Computed values

Task: estimate the r2SCAN+U result for Ba3Fe2O6 [I4/mmm].
Answer: rms vibrational amplitude of barium in the c direction at 298 K 0.078 Å, r.m.s. amplitude of thermal vibration of Ba transverse to the c-axis at T = 298 K 0.078 Å, rms vibrational amplitude of iron in the c direction at 298 K 0.071 Å, r.m.s. amplitude of thermal vibration of Fe transverse to the c-axis at T = 298 K 0.070 Å, rms vibrational amplitude of oxygen in the c direction at 298 K 0.094 Å and r.m.s. amplitude of thermal vibration of O transverse to the c-axis at T = 298 K 0.087 Å

Q: What does r2SCAN+U give for K2Co3V2O8(OH)2 [C2/m]?
A: The rms displacement u_rms of H along [100] at T = 298 K is 0.118 Å, the square root of the b-axis mean-square displacement of H at 298 K is 0.169 Å and the rms vibrational amplitude of hydrogen in the c direction at 298 K is 0.157 Å.

Task: estimate the r2SCAN+U result for SrMnTeO6 [P312].
Answer: rms vibrational amplitude of strontium in the c direction at 298 K 0.075 Å, r.m.s. amplitude of thermal vibration of Sr transverse to the c-axis at T = 298 K 0.091 Å, rms vibrational amplitude of manganese in the c direction at 298 K 0.078 Å, r.m.s. amplitude of thermal vibration of Mn transverse to the c-axis at T = 298 K 0.060 Å, rms vibrational amplitude of tellurium in the c direction at 298 K 0.073 Å and r.m.s. amplitude of thermal vibration of Te transverse to the c-axis at T = 298 K 0.058 Å

Task: estimate the r2SCAN+rVV10 result for MgSb2F12 [P-1].
Answer: rms displacement u_rms of Mg along [100] at T = 298 K 0.101 Å, square root of the b-axis mean-square displacement of Mg at 298 K 0.094 Å, rms vibrational amplitude of magnesium in the c direction at 298 K 0.109 Å, rms displacement u_rms of Sb along [100] at T = 298 K 0.097 Å, square root of the b-axis mean-square displacement of Sb at 298 K 0.091 Å and rms vibrational amplitude of antimony in the c direction at 298 K 0.100 Å

Task: estimate the r²SCAN result for LaGaOS2 [Pca2_1].
Answer: rms displacement u_rms of O along [100] at T = 298 K 0.082 Å, square root of the b-axis mean-square displacement of O at 298 K 0.094 Å, rms vibrational amplitude of oxygen in the c direction at 298 K 0.081 Å, rms displacement u_rms of S along [100] at T = 298 K 0.102 Å, square root of the b-axis mean-square displacement of S at 298 K 0.090 Å and rms vibrational amplitude of sulfur in the c direction at 298 K 0.096 Å

Q: What does r²SCAN give for KLi2As [Pmmn]?
A: The rms displacement u_rms of As along [100] at T = 298 K is 0.095 Å, the square root of the b-axis mean-square displacement of As at 298 K is 0.114 Å and the rms vibrational amplitude of arsenic in the c direction at 298 K is 0.147 Å.

Q: What does r²SCAN give for LiAg3O2 [Ibam]?
A: The rms displacement u_rms of Li along [100] at T = 298 K is 0.126 Å, the square root of the b-axis mean-square displacement of Li at 298 K is 0.117 Å, the rms vibrational amplitude of lithium in the c direction at 298 K is 0.123 Å, the rms displacement u_rms of Ag along [100] at T = 298 K is 0.124 Å, the square root of the b-axis mean-square displacement of Ag at 298 K is 0.126 Å and the rms vibrational amplitude of silver in the c direction at 298 K is 0.104 Å.

Q: What does r²SCAN give for SrTi(PO4)2 [C2/c]?
A: The rms displacement u_rms of Sr along [100] at T = 298 K is 0.092 Å, the square root of the b-axis mean-square displacement of Sr at 298 K is 0.100 Å, the rms vibrational amplitude of strontium in the c direction at 298 K is 0.103 Å, the rms displacement u_rms of Ti along [100] at T = 298 K is 0.075 Å, the square root of the b-axis mean-square displacement of Ti at 298 K is 0.067 Å and the rms vibrational amplitude of titanium in the c direction at 298 K is 0.071 Å.

Task: estimate the r2SCAN+U result for Cr2SiO4 [Fddd].
Answer: rms displacement u_rms of Cr along [100] at T = 298 K 0.068 Å, square root of the b-axis mean-square displacement of Cr at 298 K 0.098 Å, rms vibrational amplitude of chromium in the c direction at 298 K 0.065 Å, rms displacement u_rms of Si along [100] at T = 298 K 0.055 Å, square root of the b-axis mean-square displacement of Si at 298 K 0.071 Å and rms vibrational amplitude of silicon in the c direction at 298 K 0.059 Å

Q: What does r2SCAN+rVV10 give for anti-CdCl2-type Cs2O [R-3m]?
A: The rms vibrational amplitude of cesium in the c direction at 298 K is 0.173 Å, the r.m.s. amplitude of thermal vibration of Cs transverse to the c-axis at T = 298 K is 0.168 Å, the rms vibrational amplitude of oxygen in the c direction at 298 K is 0.245 Å and the r.m.s. amplitude of thermal vibration of O transverse to the c-axis at T = 298 K is 0.162 Å.

Task: estimate the r2SCAN+U result for Ni2HfGeO6 [R3].
Answer: rms vibrational amplitude of nickel in the c direction at 298 K 0.064 Å, r.m.s. amplitude of thermal vibration of Ni transverse to the c-axis at T = 298 K 0.061 Å, rms vibrational amplitude of hafnium in the c direction at 298 K 0.055 Å, r.m.s. amplitude of thermal vibration of Hf transverse to the c-axis at T = 298 K 0.055 Å, rms vibrational amplitude of germanium in the c direction at 298 K 0.055 Å and r.m.s. amplitude of thermal vibration of Ge transverse to the c-axis at T = 298 K 0.053 Å

Q: What does r²SCAN give for Sr2Pt(OH)8 [P21/c]?
A: The rms displacement u_rms of O along [100] at T = 298 K is 0.104 Å, the square root of the b-axis mean-square displacement of O at 298 K is 0.107 Å, the rms vibrational amplitude of oxygen in the c direction at 298 K is 0.108 Å, the rms displacement u_rms of H along [100] at T = 298 K is 0.153 Å, the square root of the b-axis mean-square displacement of H at 298 K is 0.171 Å and the rms vibrational amplitude of hydrogen in the c direction at 298 K is 0.167 Å.

Task: estimate the r²SCAN result for Ba6Sc2Al4O15 [P2/c].
Answer: rms displacement u_rms of Al along [100] at T = 298 K 0.067 Å, square root of the b-axis mean-square displacement of Al at 298 K 0.062 Å, rms vibrational amplitude of aluminum in the c direction at 298 K 0.064 Å, rms displacement u_rms of O along [100] at T = 298 K 0.095 Å, square root of the b-axis mean-square displacement of O at 298 K 0.093 Å and rms vibrational amplitude of oxygen in the c direction at 298 K 0.091 Å

Task: estimate the r²SCAN result for Zn3(AsO4)2 [P2_1/c].
Answer: rms displacement u_rms of Zn along [100] at T = 298 K 0.095 Å, square root of the b-axis mean-square displacement of Zn at 298 K 0.092 Å, rms vibrational amplitude of zinc in the c direction at 298 K 0.102 Å, rms displacement u_rms of As along [100] at T = 298 K 0.074 Å, square root of the b-axis mean-square displacement of As at 298 K 0.086 Å and rms vibrational amplitude of arsenic in the c direction at 298 K 0.090 Å

Q: What does r²SCAN give for KLiYF5 [P21/c]?
A: The rms displacement u_rms of Y along [100] at T = 298 K is 0.078 Å, the square root of the b-axis mean-square displacement of Y at 298 K is 0.085 Å, the rms vibrational amplitude of yttrium in the c direction at 298 K is 0.078 Å, the rms displacement u_rms of F along [100] at T = 298 K is 0.108 Å, the square root of the b-axis mean-square displacement of F at 298 K is 0.124 Å and the rms vibrational amplitude of fluorine in the c direction at 298 K is 0.110 Å.

Task: estimate the r2SCAN+rVV10 result for orthorhombic Sb2Se3 [Pnma].
Answer: rms displacement u_rms of Sb along [100] at T = 298 K 0.131 Å, square root of the b-axis mean-square displacement of Sb at 298 K 0.121 Å, rms vibrational amplitude of antimony in the c direction at 298 K 0.144 Å, rms displacement u_rms of Se along [100] at T = 298 K 0.124 Å, square root of the b-axis mean-square displacement of Se at 298 K 0.114 Å and rms vibrational amplitude of selenium in the c direction at 298 K 0.121 Å